## aminated m-HfO2(001) with 3.8 bridging NH2/nm² and 3.8 bridging OH/nm², reaction O-H* + MoO2Cl2 → O-MoO2Cl* + HCl at a full inhibitor layer of aniline (bound by aniline + NH2* → C6H6N* + NH3; 3.8 per nm²), less one molecule per cell,, A = 1.06 nm² per cell
ωB97M-V//r2SCAN+rVV10 results
remark: not checked against measurements; from a constrained structure, not a true saddle; the slab has a lower form; the true top may be higher
transition-state level, with the zero of energy at the separated reactants: -0.25 eV
ΔE‡ (from the adsorbed state): 1.49 eV